We ran PBEsol on tetragonal Ni12HgAl3 [P4/mmm, no. 123] and found that its density of states N(E) averaged over approximately E_F ± 0.4 eV is 0.977 states/eV per atom, its spin polarization near E_F is -34.96 % and its largest atomic spin magnetic moment is 0.324 μ_B.
We ran r2SCAN on rhombohedral Mo2CrN3 [R32, no. 155] and found that its density of states N(E) averaged over approximately E_F ± 0.4 eV is 0.602 states/eV per atom.
When monoclinic CuInPCl [P2/m, no. 10] (at 3 GPa) is calculated with r²SCAN+D3(BJ), the density of states N(E) averaged over approximately E_F ± 0.4 eV is 0.216 states/eV per atom.
When tetragonal V5B2Si [I4/mcm, no. 140] (-1.2% uniaxial strain along [100]) is calculated with PBEsol, the density of states N(E) averaged over approximately E_F ± 0.4 eV is 0.472 states/eV per atom, the E_strain is 2.349 meV/atom and the applied uniaxial stress (σ > 0 for tension) is -5.633 GPa.
We ran PBE on Ta3AlC2 MAX phase (+2% uniaxial strain along [0001]) and found that its density of states N(E) averaged over approximately E_F ± 0.4 eV is 0.182 states/eV per atom.
When trigonal Ti5NbN6 [P-3m1, no. 164] (+1.5% uniaxial strain along [1-100]) is calculated with r2SCAN, the density of states N(E) averaged over approximately E_F ± 0.4 eV is 0.434 states/eV per atom, the E_strain is 2.801 meV/atom and the applied uniaxial stress (σ > 0 for tension) is 6.200 GPa.
We ran PBEsol on In3Ag5O4 [C2/m] (remark: doubtful: the average over energy may be far from the value at the Fermi level itself, and can even change the other way) and found that its density of states N(E) averaged over approximately E_F ± 0.4 eV is 0.203 states/eV per atom.
When hexagonal Ta9Co2S6 [P-62m, no. 189] (+1.5% biaxial strain in the (0001) plane) is calculated with RPBE, the density of states N(E) averaged over approximately E_F ± 0.4 eV is 0.492 states/eV per atom.
We ran PBEsol on LiZn13 [Fm-3c] and found that its density of states N(E) averaged over approximately E_F ± 0.4 eV is 0.155 states/eV per atom.
When TiCoSi [Pnma] is calculated with PBEsol, the density of states N(E) averaged over approximately E_F ± 0.4 eV is 0.766 states/eV per atom.
When tetragonal FePt3 [P4/mmm, no. 123] (at 6 GPa) is calculated with RPBE, the density of states N(E) averaged over approximately E_F ± 0.4 eV is 0.859 states/eV per atom and the largest atomic spin magnetic moment is 3.332 μ_B. Measurements on FePt3 (Cu3Au type, Pm-3m) at ambient pressure find an ordered moment of 3.3 μB (for Fe, 0 K, saturation moment).
When trigonal Ni5Cu3Al4 [P3m1, no. 156] (on the lattice of Ni5Cu3In4) is calculated with PBE, the density of states N(E) averaged over approximately E_F ± 0.4 eV is 0.595 states/eV per atom.
When monoclinic HfSiC2 [Cm, no. 8] (on the lattice of TiSiC2) is calculated with PBE (remark: doubtful), the density of states N(E) averaged over approximately E_F ± 0.4 eV is 0.057 states/eV per atom.
When orthorhombic V2TaNbO8 [Imm2, no. 44] (spins ferromagnetic) is calculated with PBEsol, the density of states N(E) averaged over approximately E_F ± 0.4 eV is 0.382 states/eV per atom, the spin polarization near E_F is 83.16 % and the largest atomic spin magnetic moment is 1.682 μ_B.
We ran revPBE on Ta2WMoSi8 [Cmm2] (-3% biaxial strain in the (100) plane) and found that its density of states N(E) averaged over approximately E_F ± 0.4 eV is 0.223 states/eV per atom.
We ran PBE on trigonal Zr3WMo2N6 [P3m1, no. 156] (at 20 GPa) and found that its density of states N(E) averaged over approximately E_F ± 0.4 eV is 0.416 states/eV per atom.